Calculated properties

crystal	symmetry	system	functional	remark	result
the Σ19 (331)[1-10] symmetric tilt grain boundary in rock-salt HfN	-	-	r2SCAN	-	minimum Hf–Hf separation 2.92 Å; nearest-neighbor Hf-N distance (shortest) 2.08 Å; minimum N–N separation 3.01 Å
β-Si3N4(0001) with 6.0 OH and 6.0 NH per nm²	-	reaction O-[C3H9Si]* + Ru(EtCp)2 → O-Ru(EtCp)* + [C3H9Si]EtCp (Ru(EtCp)2 = bis(ethylcyclopentadienyl)ruthenium) at a full inhibitor layer of (dimethylamino)trimethylsilane (bound by SiMe3(NMe2) + H* → SiC3H9* + C2H7N; 2.0 per nm²), 1.50 nm² cell	ωB97M-V//r2SCAN+rVV10	not checked against measurements; from a constrained structure, not a true saddle; the slab has a lower form	E_TS − E(separated reactants) 4.74 eV; energy barrier with respect to the adsorbed state 5.48 eV
zinc blende GaN doped with 8.33% Dy on the cation sites	-	σ = 0, single SQS configuration, Ga₄₄Dy₄N₄₈	PBEsol	not checked against measurements	unit-cell parameter a 4.558 Å
clean Ru(0001) surface	-	C atom (in C2H6Al; bonded to 3 H and Al) of the adsorbed product of the step AlMe3 → AlMe2* + Me*, surface coverage 0.99 nm⁻²	PBEsol ΔSCF on r2SCAN+rVV10 geometries	its lab check passed, but had no case like this; the product may have lower forms	C 1s binding energy (referenced to the Fermi level, calibrated to one measured line) 283.47 eV
orthorhombic SrBi₂Ta₂O₉	#36	Bi-site Pb, each chemical potential set to the energy per atom of the pure element	rev-vdW-DF2 with HSE06 band edges	not checked against measurements	defect formation energy E^f for a mid-gap Fermi level 0.66 eV; ground-state defect charge for E_F − E_V = E_g/2 -1 e
F⁻-induced Ti–N scission under aqueous conditions in the Ti(OH)₃-NHTi(OH)₃ cluster model of an oxidized titanium nitride surface	-	explicit solvation by 3 further H2O, 1 mol dm⁻³ etchant, mechanism in which the metal first coordinates the new ligand	PBE0-D3(BJ)/SMD//B3LYP-D4	this method missed its lab check; the change with temperature is unreliable; the metal has fewer neighbors than in many solids, so may react far more easily than its film; the metal may hold too few waters; ωB97M-V's barriers on metals are below measured ones; forms with a further bridge, which can be much lower, were left out	log10 of the Eyring rate constant per bond (s⁻¹) at 80 °C and 1 M etchant 9.6
corundum (Al₂O₃)	-	Al-site Cr, charge 0, spin 3/2, about C3 symmetry, nucleus: Al with 6 O at 1.84 to 1.98 Å, 3.26 Å from the atom with the most spin, mean of 3 alike	HSE06	-	²⁷Al quadrupolar coupling constant 2.20 MHz; asymmetry of the EFG tensor 0.58; N↑ − N↓ in the atom's Voronoi cell 0.002 electrons; integrated s spin density inside the atomic PAW sphere 0.001 electrons; local p-channel spin population (PAW-sphere projection) 0.001 electrons; integrated d spin density inside the atomic PAW sphere 0.001 electrons
a-InGaZnO₄	-	Ga atom (bonded to 4 O; 3.62 Å from the defect) at interstitial H (charge -1; as H on metal; nearest metals In at 1.9 Å, In at 1.9 Å, Ga at 2.8 Å, Ga at 2.8 Å and Zn at 3.2 Å)	r2SCAN	such values missed their lab check; a learned potential made the glass; usually not the lowest form at this charge; includes a lasting rearrangement of the glass	C_Q (e²qQ/h) of ⁷¹Ga -14.3 MHz; asymmetry η_Q of the quadrupole coupling tensor 0.30
Al₂O₃ on the cation-terminated In₀.₅Ga₀.₅As(001) surface	-	O atom (bonded to 2 Al at 1.72 to 1.74 Å with an angle of 149°; 1.6 Å from the defect's centre; 5.1 Å into the amorphous Al2O3 from the interface) at an O vacancy (charge +2; 4.5 Å into the amorphous Al2O3 from the interface) in a stack	HSE06 ΔSCF	atoms' shifts narrowly missed their lab check; one small model of the interface; the alloy is an ordered stand-in	O 1s binding energy shift relative to the average inside the defect-free amorphous Al₂O₃ -0.04 eV
BN	#216	N-site Si	HSE06	not checked against measurements	zero-phonon line (ZPL) for electron capture at q = 0 3.00 eV; d_FC (electron capture, initial charge state 0) 0.68 eV; mean phonon energy E_ph for capture of an electron by the 0 charge state 136 meV; HR factor S, lower limit (e⁻ capture, charge state 0) 5.0; classical barrier for nonradiative electron capture in the 0 charge state 1.97 eV; PL band maximum ħω_max for radiative capture of a CBM electron in charge state 0 2.32 eV
amorphous In-Zn oxide (In:Zn = 1:2)	-	Zn atom (bonded to 4 O; 3.94 Å from the defect) (the higher in coupling of 2 such) at an O vacancy holding two H (charge +2; as one H on metal and a hydroxyl; the missing O was bonded to 2 In and 2 Zn; nearest metals Zn at 2.0 Å, In at 2.1 Å, In at 2.6 Å, Zn at 3.0 Å and Zn at 3.0 Å)	r2SCAN	such values missed their lab check; a learned potential made the glass	QCC C_Q for Zn-67 34.7 MHz; asymmetry η_Q of the quadrupole coupling tensor 0.35
Si(100)-(2×1), with one H on each dimer atom	-	C atom (in C10H24MoN3; bonded to 3 H and N; one of 2 alike) of the adsorbed product of the step Si-H* + Mo(NtBu)2(NMe2)2 → Si-Mo(NtBu)2(NMe2)* + HNMe2, coverage 0.85 per nm²	HSE06 ΔSCF on r2SCAN+rVV10 geometries	its lab check passed, but had no case like this; the product may have lower forms	C 1s binding energy (referenced to the vacuum level of the adsorbate-free surface, calibrated to one measured line) 290.64 eV
aqueous cleavage of the Al-O bond of Al(OH)2(H2O)-OSi(OH)3 (a cluster model of a silicate of Al) by HO2⁻ (keeping its O-O bond)	-	explicit solvation by 3 further H2O, 1 mol dm⁻³ etchant, mechanism in which the metal first coordinates the new ligand	ωB97M-V/SMD//B3LYP-D4	this method missed its lab check; includes the metal's uptake of water; the metal may hold too few waters; forms with a further bridge, which can be much lower, were left out	electronic energy of the reactant complex relative to the isolated reactants -152.4 kJ mol⁻¹; electronic energy change from the isolated reactants to the first TS (aluminum–oxygen bond formation and 2 hydrogen transfers) -82.1 kJ mol⁻¹; electronic energy of the 1st intermediate (target bond intact, non-water ligand added to the metal) minus the sum of the electronic energies of the isolated reactants -140.9 kJ mol⁻¹; electronic energy of the second saddle point (2 H transferred) relative to the separated-reactant asymptote -74.3 kJ mol⁻¹; second-intermediate electronic energy (bond not yet cleaved, incoming non-water group coordinated to the metal, zero at infinitely separated reactants) -97.9 kJ mol⁻¹; electronic energy of TS3 (Al-O bond cleavage) relative to the separated reactants -89.9 kJ mol⁻¹
tetragonal SnO₂ (P42/mnm) with 3.12% of the O atoms replaced by F (1.7×10²¹ cm⁻³)	-	periodically repeated neutral dopants, lattice constants fixed at the undoped r2SCAN values, no SOC	LAK on r2SCAN geometries	not checked against measurements	calculated E_C − E_V of the undoped host 2.191 eV
amorphous In-Ga-Zn oxide (In:Ga:Zn = 1:1:4)	-	O atom (neighbours Ga at 1.79 Å (which has 4 O), Zn at 1.93 Å (4 O), Zn at 1.94 Å (4 O); 3.59 Å from the defect) at an O vacancy (charge +2; the missing O was bonded to 1 In, 1 Ga and 2 Zn; nearest metals Ga at 2.0 Å, Zn at 2.1 Å, Zn at 2.6 Å, In at 2.7 Å and Zn at 3.2 Å)	HSE06 ΔSCF on r2SCAN geometries	not checked against measurements; a learned potential made the glass; includes a lasting rearrangement of the glass; without the cell's charged background, about 0.2 eV higher per unit of positive charge	O 1s chemical shift in binding energy, referenced to the average of all O sites in the defect-free film 0.05 eV
HfPdSi	#62	DFT-r2SCAN optimised structure, b_0 < a_0 < c_0	LAK + Boltzmann transport with a constant mean free path	the same calculation in r2SCAN missed its lab check; its Fermi surface is small, so slight doping could change this greatly; the mean Hall coefficient's sign depends on the scattering that is assumed	ordinary low-field Hall coefficient R_H for B ∥ a at 295 K (negative for electrons) -50.5 ×10⁻¹⁰ m³/C; ordinary R_H (B ∥ b, B → 0, 295 K) 97.3 ×10⁻¹⁰ m³/C; R_H (ordinary, B → 0, B ∥ c, T = 295 K, negative if electron-like) 52.7 ×10⁻¹⁰ m³/C; direction-averaged ordinary low-field Hall coefficient R_H at 295 K (negative for electrons) 33.2 ×10⁻¹⁰ m³/C
surface reaction CH₃CHOH_ads → CH₂CHOH_ads + H_ads on single-crystal Cu(111)	-	-	r2SCAN+rVV10//rev-vdW-DF2	the same calculation in rev-vdW-DF2 missed its lab check	forward activation barrier from the adsorbed reactant 0.96 eV
polar dissociation of an isolated SiI₄ molecule to SiI₃⁺ and I⁻ by electron impact	-	-	ωB97M-V//ωB97X-D3(BJ)	not checked against measurements	E_th (thermochemical, 0 K) 7.07 eV
amorphous In-Ga-O with In:Ga = 1:1	-	O atom (of a hydroxyl; neighbours Ga at 1.92 Å (which has 5 O), In at 2.21 Å (6 O), In at 2.52 Å (6 O); H at 0.969 Å; 0.97 Å from the defect) at interstitial H (charge +1; as a hydroxyl; nearest metals Ga at 2.4 Å, In at 2.6 Å, Ga at 2.9 Å, In at 3.0 Å and In at 3.2 Å)	r2SCAN	such values missed their lab check; a learned potential made the glass	electric quadrupole coupling constant C_Q of the O-17 nucleus -6.69 MHz; asymmetry η_Q of the quadrupole coupling tensor 0.41
NbI₅ + AlH(CH₃)₂ → NbHI₄ + Al(CH₃)₂I (gas-phase ligand exchange)	-	-	transition-state theory with Eckart tunneling on ωB97M-V//ωB97X-D3(BJ)	not checked against measurements; in ωB97M-V at 300 °C it's limited by collisions, so only an upper bound; overstated, as the saddle lies below the reactants	log10 of the high-pressure-limit rate constant (cm³ molecule⁻¹ s⁻¹) at 100 °C -9.5; log10 of the high-pressure-limit rate constant (cm³ molecule⁻¹ s⁻¹) at 200 °C -9.5; log10 of the high-pressure-limit rate constant (cm³ molecule⁻¹ s⁻¹) at 300 °C -9.4; log10 of the high-pressure-limit rate constant (cm³ molecule⁻¹ s⁻¹) at 400 °C -9.4
Sc-doped wurtzite GaN with Sc on 41.7% of cation sites	-	-1% biaxially strained (0001) film, disorder represented by a single Ga₂₈Sc₂₀N₄₈ SQS, concerted polarization flip through the flat-layered hexagonal structure	HSE06 on r2SCAN+rVV10 geometries	not checked against measurements	switching barrier E_b 329.0 meV per formula unit
gas-phase reaction W2O4Cl4 → 2 WO2Cl2	-	-	RPBE//PBE0-D3(BJ)	not checked against measurements	enthalpy change of dissociation at 298 K -8.0 kJ mol⁻¹
a-GaF₃	-	reaction GaCl* + F* + HCl(g) → GaCl2* + HF(g) at a top Ga atom (originally bonded to 5 F), cell area 1.39 nm²	ωB97M-V//r2SCAN+rVV10	not checked against measurements; a state may be metastable; one site of one small amorphous model	ligand uptake energy (negative = exothermic) -0.10 eV
Fe_Se in free-standing monolayer 2H-MoSe₂	-	-	HSE06	such values missed their lab check	donor level (+/0) above E_v 0.63 eV; donor level (+/0) below E_c 1.34 eV; (+1/0) charge transition level relative to the vacuum level -5.09 eV; acceptor level (0/-) above E_v 1.48 eV; acceptor level (0/-) below E_c 0.49 eV; (0/-1) charge transition level relative to the vacuum level -4.24 eV